Task: estimate the PBE0-D3(BJ) on r2SCAN+rVV10 geometries result for one NH3 molecule in Si22C22O33H66 model of organosilicate glass (SiCOH) with a methyl-to-silicon ratio of 1 (at the bottleneck of one simulation cell, centered 1.61 Å from the nearest atom of the unperturbed glass, shortest guest–host contact H···H 1.97 Å) (remark: not checked against measurements; the glass is a bond-switching model; one of the path's saddles is unconfirmed, so the barrier may be too low; a lower path may be missing; the top is approximate, as no saddle converged).
Answer: energy barrier for permeation from the gas phase to the highest saddle point on the most favourable path through the glass 0.00 eV and activation energy for diffusion, from the most stable site to the top of the easiest path through the glass 0.38 eV

Q: What does PBEsol on HSE06 geometries give for O on P's site in zinc-blende GaP [F-43m] (charge 0, spin 1/2, about C3v symmetry, nucleus: Ga with 4 P at 2.36 Å, 3.87 Å from the atom with the most spin, mean of 3 alike)?
A: The spin density integrated over the atom's Voronoi cell is 0.021 electrons.

Q: What does ωB97M-V//ωB97X-D3(BJ) give for SiO(OH)⁺ → O⁺ + Si(OH) in the gas phase (remark: not checked against measurements)?
A: The 0 K dissociation energy is 10.32 eV.

Q: What does PBEsol give for H on O's site in a stack of amorphous HfO2 and amorphous SiO2 between TiN(001) electrodes with 1.7 more O per nm² (2.1 Å from the outer electrode plane, interface 1 (a-HfO2), nearest neighbours 2 Hf + 1 Ti, 8.6×10¹³ per cm²) (remark: one site in one model; not checked against measurements)?
A: The formation energy with EF at the electrode Fermi level, relative to H2 and O2 molecules is 4.80 eV.

Q: What does ωB97X-D3(BJ) give for gaseous BaH2⁺ (doublet, rearranged, cation of: barium dihydride)?
A: The zero-point energy is 0.317 eV.

Task: estimate the ωB97M-V/C-PCM//B3LYP-D4 result for the aqueous cleavage of the Si-Br bond of Si(SiH3)3-Br (a cluster model of silicon after a halogen's etch) by F⁻ (3 further explicit waters, etchant at 1 mol/L, associative path) (remark: this method missed its lab check; no saddle was found, so a constrained structure stands in for it; in ωB97M-V/SMD it lies below a neighboring minimum, so is no barrier from that side).
Answer: ΔG‡(TS1) vs. separated reactants (Si–F formation, 25 °C) 41.7 kJ/mol

Task: estimate the PBE0-D3(BJ)//ωB97X-D3(BJ) result for the gas-phase dissociative electron attachment e⁻ + Te(vinyl)Cl → Te(vinyl) + Cl⁻ (remark: not checked against measurements).
Answer: thermodynamic threshold energy at 0 K -0.90 eV

Q: What does RPBE//r2SCAN+rVV10 give for the etch reaction Cu(s) + 2 HCl(g) + 2 pyridine(g) → CuCl2(py)2(g) + H2(g) (py = pyridine) of Cu bulk crystal [Fm-3m] (remark: only r2SCAN+rVV10 has a lab check's verdict)?
A: The overall reaction energy per atom removed is -0.23 eV.

Task: estimate the ωB97X-D3(BJ) result for the TS of the protolysis SiH2Cl2(g) + H2O2(g) → SiH2ClOOH(g) + HCl(g) (along the singlet reaction coordinate).
Answer: imaginary frequency magnitude 414 cm^-1 and Hirshfeld group charge Q of the atoms originating from the first reactant -0.15 e

Task: estimate the rev-vdW-DF2 result for the surface reaction CH3NCH2CHN(CH2)CH3_ads → CH3N(CH2)CHCHNCH3_ads + H_ads on CoSi(100), Co/Si termination.
Answer: C–H distance in the transition state, breaking bond 1.56 Å, ν‡ (magnitude of the imaginary frequency, fixed slab) 1127 cm^-1, net QTAIM charge on the adsorbate in the transition state -0.84 e and change in forward activation energy on including zero-point energy -0.20 eV

Q: What does r2SCAN give for HfO2:Sn (Pca2₁, Sn on 18.8% of cation sites) (stress-free, single Hf26Sn6O64 special quasirandom structure, collective polarization reversal through the nonpolar tetragonal intermediate) (remark: the same calculation in r2SCAN+rVV10 missed its lab check; the tetragonal structure is distorted; real films switch at far lower fields)?
A: The intrinsic Ec from the steepest slope of the path (forward) is 19.4 MV/cm and the Ec,int from the path's maximum slope, backward direction is 17.6 MV/cm.

Q: What does r2SCAN+rVV10 give for tetrakis(dimethylamido)hafnium adsorbed on a full inhibitor layer of butanethiol (bound by BuSH + OH* → C4H9S* + H2O; 3.3 per nm²) on a-HfO2 slab with 6.7 surface OH per nm² (1.19 nm² periodic slab model) (remark: not checked against measurements; one patch of a glass that a learned potential made)?
A: The adsorption energy of the intact molecule, negative when bound is -0.85 eV.

Task: estimate the B3LYP-D4/C-PCM result for the aqueous cleavage of the Si-C bond of Si(OH)2-CH2 in the ring Si(OH)2CH2(SiH2CH2)2 (a cluster model of SiC or SiCO) by F⁻ (3 added explicit waters, c(etchant) = 1 mol/L, along the associative path) (remark: this method missed its lab check).
Answer: Gibbs energy change at 25 °C on going from the structure at the foot of the ωB97M-V barrier to the one at its top 165.8 kJ/mol

Task: estimate the LAK on r2SCAN geometries result for a Ga atom (neighbours O at 1.82, 1.83, 1.83 and 1.90 Å; nearest metal Zn at 2.97 Å; 4.44 Å from the defect) at an O vacancy (charge +1; the missing O was bonded to 1 In and 3 Zn; nearest metals In at 1.6 Å, Zn at 1.9 Å, Zn at 2.3 Å, Zn at 2.4 Å and Ga at 3.6 Å) in amorphous InGaZnO4 (cooled at 270 K/ps) (remark: not checked against measurements; a learned potential made the glass; the isotropic part lacks core polarization; this form is never the stable one in HSE06).
Answer: ⁶⁹Ga isotropic hyperfine coupling constant 64.6 MHz, smallest-magnitude principal value of the ⁶⁹Ga hyperfine tensor 59.6 MHz, principal ⁶⁹Ga hyperfine coupling constant of intermediate magnitude 59.8 MHz and ⁶⁹Ga hyperfine tensor eigenvalue of greatest magnitude 74.5 MHz

Q: What does r2SCAN+rVV10 give for the reaction GeH2(g) + H* → GeH3* (insertion in a surface bond) at a surface Si atom that is rebonded to a step on H-covered Si(001)-2×1 with rebonded SB steps (4.73 nm² simulation cell) (remark: not checked against measurements)?
A: The barrier height referenced to the adsorbed state is 0.22 eV, the saddle-point energy relative to the separated reactants is -0.83 eV and the reverse activation energy is 1.44 eV.

Q: What does r2SCAN give for a Ga atom (bonded to 4 O; 3.50 Å from the defect) at an O vacancy (charge 0; the missing O was bonded to 1 In, 2 Ga and 1 Zn; nearest metals In at 1.4 Å, Ga at 1.8 Å, Zn at 2.5 Å, Ga at 2.5 Å and Ga at 3.5 Å) in amorphous In-Ga-Zn-O (In:Ga:Zn = 1:2:1) (remark: such values missed their lab check; a learned potential made the glass; the sign means little, as η is near 1)?
A: The ⁷¹Ga C_Q is -19.2 MHz and the asymmetry parameter of the nuclear quadrupole interaction is 0.95.